DFT results

With HSE06, we obtain for the (103) surface of Li2La2Ti3O10 (I4/mmm) (ending in half a plane of TiO over O, from the bulk band edges) an E_vac − E_VBM of 6.77 eV.

Calculations on the Ge3SbSe6(001) surface (#11) (Se-terminated, with Se and Ge beneath) with r²SCAN+rVV10 yield a workfunction of 4.95 eV.

With r²SCAN with HSE06 band edges, we obtain for an oxygen vacancy defect in Ca3TeO6 (calcium orthotellurate) (#14) (site multiplicity 4, Wyckoff letter e, coordinates 0.17 0.18 0.45) (remark: further charges may be stable) a (0/2+) charge transition level above the VBM of 2.44 eV and a (0/2+) charge transition level below the CBM of 3.02 eV.

With r²SCAN with HSE06 band edges, we obtain for O on As's site in CdGa4As4Se (R3m) (site 3a at 0 0 0.05, in the growth that favours it most) a defect formation energy ΔHD,q (q = +1, EF = EV) of 1.46 eV, a defect formation energy ΔHD,q (q = 0, EF = EV) of 2.50 eV and a defect formation energy ΔHD,q (q = -1, EF = EV) of 3.06 eV.